DFT results

With r2SCAN+rVV10, we obtain for ScGe2BiSe5 (space group P3m1) a unit cell dimension a of 3.890 Å and a length of lattice vector c of 17.39 Å.
With LDA (VWN), we obtain for Hg substituting for Ga in D03 Fe3Ga (space group Fm-3m) (25% Hg) (remark: doubtful: the average over energy may be far from the value at the Fermi level itself, and can even change the other way) a DOS near E_F (about ±0.4 eV) of 1.032 states/eV per atom and a spin polarization ratio near the Fermi energy of -26.68 %.
With rev-vdW-DF2, we obtain for Bi-site As (AsBi) (12-fold site) in Bi2Ba5O2 (space group P4/mmm) (on 1 of 8 sublattice sites) a computed largest gap near E_F of 0.264 eV and a computed E_LUMO − E_HOMO of 0.264 eV.
With PBEsol, we obtain for TiHf2O6 (space group P42/mnm) a minimum optical phonon frequency ω_min at the Γ point (imaginary modes negative) of 63.38 cm⁻¹.
Calculations on Be substituting for Sn in IrSn (space group P-3m1) (1 in 18) with r²SCAN yield a unit cell dimension a of 3.920 Å, a length of lattice vector c of 5.682 Å, an average distance from the dopant site to its 6 nearest neighbors of 2.374 Å and a relative variation of the volume per atom of -2.641 %.
Calculations on neutral H at an interstitial site (H_{i}) in Al4RhLa2Ge2 (space group C2/m) (36-atom supercell, elemental reference states) with MACE-MPA-0 (machine-learned potential) yield an E_f of -0.82 eV.
With PBEsol, we obtain for Cr4SbSe8 (space group R-3m) a DOS near E_F (about ±0.4 eV) of 0.456 states/eV per atom, a spin polarization ratio near the Fermi energy of 87.97 % and a largest on-site spin moment of 3.032 Bohr magnetons.
Calculations on the (100) surface plane of AlVO3 (space group P21/m) (9.8 Å thin film) with PBEsol+DMFT (remark: not the ground state) yield a largest long-lived d-shell local moment in the paramagnetic state of 1.964 Bohr magnetons and a maximum equal-time d-shell moment of 2.195 Bohr magnetons.